{"formula": "Sr₂HfGeO₆", "sg": "I4₁22", "xc": "r²SCAN", "volume [Å³/atom]": 12.4}
{"formula": "cobalt palladium gallium sulfide (Co₂Pd₅GaS₂)", "sg": "I4/mmm", "xc": "r²SCAN", "largest atomic moment [μB]": 1.40, "magnetisation [T]": 0.26, "size of the spin polarisation at Fermi level [%]": 21, "lead of parallel spins over the best other order [meV per magnetic atom]": 13}